Calculated properties

a collision-limit estimate on ωB97M(2)//PBE0-D3(BJ) run on gas-phase reaction V(NiPr2)4 → V(NiPr2)3 + NiPr2 (remark: not checked against measurements) finished: log10 of an upper bound on the high-pressure rate constant in s⁻¹ at 200 °C = -3.7, log10 of an upper bound on the high-pressure rate constant in s⁻¹ at 300 °C = 0.7, log10 of an upper bound on the high-pressure rate constant in s⁻¹ at 400 °C = 3.8
DFT-r2SCAN run on an O vacancy near the interface of amorphous HfO2 on amorphous InGaZnO4, 2.4 Å into the amorphous InGaZnO4 from interface 1, at a site bonded to 1 Ga + 2 In + 1 Zn, Fermi level at the VBM of amorphous InGaZnO4, against O2 molecules (remark: one site in one model; includes a wider rearrangement of the stack; not checked against measurements) finished: formation energy (q = +1) = 2.03 eV, formation energy (q = 0) = 3.56 eV
DLPNO-CCSD(T)/CBS//B3LYP-D4 plus ωB97M-V/SMD solvation run on aqueous Si–N cleavage of the Si(NH₂)₃-NH₂ cluster model of SiN_x with water as the reactant and HF as the promoter, plus 3 explicit H2O, etchant conc. 1 M, proceeding associatively (remark: this method missed its lab check; the change with temperature is unreliable; ωB97M-V's Si-N barriers are far below those from measured etch rates) finished: log10 of the Eyring rate constant per bond (s⁻¹) at 80 °C and 1 M etchant = 2.6
ωB97M-V/SMD//B3LYP-D4 run on reaction of H₃O⁺(aq) with the low-k SiOCH model cluster Si(OSiH₃)₂(OH)-CH₃ that hydrolyzes the Si–C bond, 3 extra explicit H2O, [etchant] = 1 M, direct, adduct-free alternative to the lowest pathway found (remark: this method missed its lab check; rough, as a constrained structure stands in for a saddle; probably too high, as the hydronium must stay beside the bond) finished: effective activation Gibbs energy at 25 °C (maximum rise above the lowest preceding minimum, reactants included) = 194.7 kJ/mol
r2SCAN + Kubo-Greenwood on PBEsol geometries run on Ni₂Al₃ [P3̄m1], randomly distributed Ni_Al substitutional defects, Al-site fraction 20%, overall site fraction 12.0/100, no phonons, direction-averaged (remark: not checked against measurements) finished: ρ0 = 70.3 micro-ohm cm, residual resistivity per unit defect concentration = 5.9 μΩ cm per % of sites
LAK on r2SCAN geometries run on non-crystalline In–Ga–Zn oxide with [In]:[Ga]:[Zn] = 5:1:3, In atom (bonded to 5 O; to 6 O without the defect; 2.82 Å from the defect) at an O vacancy (charge +2; the missing O was bonded to 2 In and 2 Zn; nearest metals Zn at 2.3 Å, In at 2.6 Å, Zn at 2.8 Å, In at 2.8 Å and Ga at 3.1 Å) (remark: such values missed their lab check, which had only other elements; a learned potential made the glass; includes a lasting rearrangement of the glass; the sign means little, as η is near 1) finished: C_Q(¹¹⁵In) = 168 MHz
r2SCAN+rVV10 run on otherwise adsorbate-free AlAs(110) surface, reaction CH3* → CH3(g) (desorption of a radical) at a surface Al atom, an adjacent As free of adsorbates, cell area 1.36 nm² finished: length of the Al-C bond before it breaks = 1.95 Å
HISS run on 4H-silicon carbide, Hg at the Si position, hexagonal Si site, spin moment 1 μB in charge state -1 and 0 μB in charge state -2 finished: configuration coordinate displacement ΔQ for the -1/-2 transition = 1.18 amu^½ Å, maximum displacement of any atom between the q = -1 and q = -2 geometries = 0.07 Å
DFT-r2SCAN run on GeTe [R3m], cleavage on the (11-20) plane, polar rhombohedral structure, cut between atomic planes 2.09 Å apart, with Ge and Te outermost on both sides (remark: on a k-mesh that may miss the band edges) finished: calculated band-gap energy at an unrelaxed cleavage opening of 1.4 Å = 0.51 eV, calculated band-gap energy at an unrelaxed cleavage opening of 1.9 Å = 0.52 eV, calculated band-gap energy at an unrelaxed cleavage opening of 2.6 Å = 0.53 eV, calculated band-gap energy at an unrelaxed cleavage opening of 3.6 Å = 0.56 eV
transition-state theory on rev-vdW-DF2//r2SCAN+rVV10 (no better than guessing on published processes) run on bare Mo(110) vs. a-TiO₂ (4.1 OH/nm²), initial uptake of tricarbonyl(cycloheptatriene)molybdenum with no inhibitor, precursor partial pressure 10 Pa (remark: this method missed its lab check on sticking probabilities; first steps on ideal surfaces, not a film's selectivity; one patch of a glass that a learned potential made; the limits are for a further step that takes 1 s or no time; this approach missed its lab check on selectivity; uptake on Mo(110) may be too high) finished: lower bound on the uptake rate on Mo(110) relative to that on TiO₂ at 150 °C, as log10 = 4.5, lower bound on the uptake rate on Mo(110) relative to that on TiO₂ at 250 °C, as log10 = 4.9, lower bound on the uptake rate on Mo(110) relative to that on TiO₂ at 350 °C, as log10 = 5.2, maximum log10 ratio of uptake rates, Mo(110) over TiO₂, at 150 °C (upper bound) = 11.5, maximum log10 ratio of uptake rates, Mo(110) over TiO₂, at 250 °C (upper bound) = 13.0, maximum log10 ratio of uptake rates, Mo(110) over TiO₂, at 350 °C (upper bound) = 12.4
DD-PBE0 on r2SCAN geometries run on an extra Ru atom in amorphous Ga2O3, mean over cells' lowest sites (remark: not checked against measurements; a learned potential made the glass; charge or spin leaves the guest in some cells; an electronic state is unsure; a charge between them is left out, as it didn't stay on the guest) finished: (+/-) defect level above the top of the valence band = 4.46 eV
DFT-r2SCAN run on polar orthorhombic ZrO₂ (space group 29) with cation-site Mg at 3.12% and compensating O vacancies on 1.56% of the O sublattice, 0% biaxially strained (001) film, disorder represented by a single Zr₃₁MgO₆₃ SQS, concerted polarization flip along the tetragonal pathway (remark: not checked against measurements) finished: ferroelectric switching barrier = 32.4 meV per formula unit, energy of the switched state relative to the initial state, with the dopant sites unchanged = 7.9 meV per formula unit, spontaneous polarisation along c, taken as half the switched charge = 47.5 μC/cm2
r2SCAN+rVV10 run on bilayer of α-In2Se3-type In2S3 (fourfold side down) on α-In2Se3-type In2S3 (fourfold side up) sliding from AcBbA BaAcB to AcBbA CbBaC stacking, site order: bottom to top, uppercase = anion (remark: not checked against measurements; a layer's own planes slip at some shifts, so it may keep its form only by symmetry) finished: lattice constant (fixed at the monolayer value) = 3.868 Å, interlayer binding energy (in AcBbA BaAcB stacking) = 15.58 meV/Å², peak interlayer shear stress (out of AcBbA BaAcB stacking) = 368 MPa
LAK + Boltzmann transport with a constant mean free path run on mercury [P6/mmm], r2SCAN-relaxed structure (remark: not checked against measurements; the lattice has imaginary phonons at 295 K in one or more functionals) finished: relative resistivity change in a transverse magnetic field (orbital effect, averaged over three axes, B times mean free path of 100 T nm) = 1.1 %, relative resistivity change in a transverse magnetic field (orbital effect, averaged over three axes, B times mean free path of 1000 T nm) = 43 %, longitudinal orbital MR ratio [ρ(B) − ρ(0)]/ρ(0) at Bℓ = 100 T nm, three-axis mean = 0.15 %, longitudinal orbital MR ratio [ρ(B) − ρ(0)]/ρ(0) at Bℓ = 1000 T nm, three-axis mean = 4.9 %
rev-vdW-DF2 run on solid Ti2(C6H15NSi)2(NMe2)4 (C6H15NSi has SMILES CC[Si]([N-2])(CC)CC), molecular crystal, space group P21/c, Z = 2 in the primitive cell (remark: this method missed its lab check on differences between like compounds; melting and decomposition are ignored; this method overstates metal-organics' vapor pressures, on average over tenfold; this functional's sublimation energies depend on the pseudopotentials) finished: log10 vapour pressure (Pa) at 25 °C = -8.9, log10 vapour pressure (Pa) at 200 °C = 0.7, log10 vapour pressure (Pa) at 250 °C = 2.3, log10 vapour pressure (Pa) at 300 °C = 3.5, subl. temp. (VP = 1 mmHg) = 519 K
r2SCAN on r2SCAN+rVV10 geometries run on pristine Rh(111), O atom (in CO; bonded to C) of the adsorbed product of the step CoCp(CO)2 → Co(C5H5)(CO)* + CO*, 1.01 nm⁻² coverage (remark: the product may have lower forms) finished: initial-state Bader charge of O (no core hole) = -1.13 e, QTAIM charge of O in the presence of the core hole, including the hole's charge = -0.74 e, Bader electrons gained by the adsorbate upon core-hole creation (overestimates the charge transfer) = 0.90
transition-state theory on HSE06-D3(BJ)//r2SCAN+rVV10 run on OH-terminated amorphous HfO₂ (6.7 OH nm⁻²), tetrakis(dimethylamido)hafnium adsorbed on a full inhibitor layer of methoxytrimethylsilane (bound by SiMe3(OMe) + H* → SiC3H9* + CH4O; 2.5 per nm²), A = 1.19 nm² per cell (remark: not checked against measurements; one patch of a glass that a learned potential made; with estimated vibrations) finished: Arrhenius activation energy of molecular desorption at 250 °C = 0.91 eV, base-10 logarithm of the rate constant for desorption of the intact molecule in s⁻¹ at 150 °C = 8.3, base-10 logarithm of the rate constant for desorption of the intact molecule in s⁻¹ at 250 °C = 10.4, base-10 logarithm of the rate constant for desorption of the intact molecule in s⁻¹ at 350 °C = 11.8
DFT-HSE06 run on IGZO [P2/m], Se at the O position, Ga and Zn ordered in rows, charge +3, spin 1/2, on the O site with 1 Ga and 3 In at a mean 2.15 Å, about C1 symmetry, nucleus: In with 6 O at 2.14 to 2.22 Å, 4.19 Å from the atom with the most spin (remark: this charge is never the stable one; the isotropic part lacks core polarization) finished: ¹¹⁵In HFC tensor principal value closest to zero = 31.7 MHz, intermediate-magnitude principal value of the ¹¹⁵In hyperfine tensor = 32.1 MHz, ¹¹⁵In HFC tensor principal value of greatest magnitude = 55.5 MHz
ωB97M-V//ωB97X-D3(BJ) run on gaseous Si(OH)2(OMe), name: dihydroxo(methoxo)silicon finished: E(cation//cation) − E(cation//neutral) = -1.56 eV, anion energy change on optimisation from the neutral molecule's geometry = -0.77 eV
r2SCAN+rVV10 run on Q³ α-cristobalite SiO₂(101) surface (4.9 SiOH nm⁻²), band of the torsion of OH bonded to Si (one mode per cell) at the reacting site before the step O-HfCl3* + H2S → O-HfCl2(SH)* + HCl (earlier: HfCl4 binds at O-H and loses Cl as HCl), in-plane cell area of 1.6 nm² (remark: such values missed their lab check in r2SCAN+rVV10) finished: harmonic vibrational frequency = 509 cm^-1, harmonic wavenumber after deuteration (H → D) = 369 cm^-1
DFT-r2SCAN run on non-crystalline In–Ga–Zn oxide with [In]:[Ga]:[Zn] = 3:2:1, Zn atom (bonded to 4 O at 1.91 to 2.12 Å), defect-free, melt-quenched sample 1 (remark: such values missed their lab check; a learned potential made the glass) finished: ⁶⁷Zn C_Q = 16.9 MHz, ηQ = 0.59
LC-ωPBE-D3(BJ)/SMD//B3LYP-D4 run on H₂PO₄⁻-promoted Si–O bond hydrolysis of the SiO₂ cluster model Si(OSiH₃)₂(OH)-OSiH₃ in water, plus 3 explicit H2O, etchant conc. 1 M, proceeding associatively (remark: this method missed its lab check; in ωB97M-V/SMD it lies below a neighboring minimum, so is no barrier from that side) finished: Gibbs free energy change at 25 °C from the isolated reactants to the third transition state (transfer of hydrogen) = 52.3 kJ/mol, ΔG(TS4) vs. separated reactants (Si–O cleavage, 25 °C) = 55.7 kJ/mol
ωB97M-V//ωB97X-D3(BJ) run on gaseous TeS2, name: tellurium disulfide finished: spin multiplicity of the ground state = 1
DFT-PBEsol run on Hf₀.₅Zr₀.₅O₂ with the monoclinic P21/c structure, Ca acceptors on 6.25% of the cation sublattice, O-site vacancies (3.12%) providing charge compensation, σ = 0, single SQS configuration, Hf₁₅Zr₁₅Ca₂O₆₂ (remark: not checked against measurements) finished: shortest lattice parameter of the pseudocubic cell = 5.128 Å, pseudocubic lattice parameter bpc, with apc ≤ bpc ≤ cpc = 5.208 Å, longest pseudocubic lattice constant = 5.297 Å